First-principles data

Calculations on CoGa2 [Fm-3m] with r2SCAN meta-GGA yield a mass density of 7.49 g/cm^3, an energy relative to competing phases of 137 meV/atom, an E_coh per atom of 3.54 eV per atom and a DOS at EF of 0.64 per eV per atom.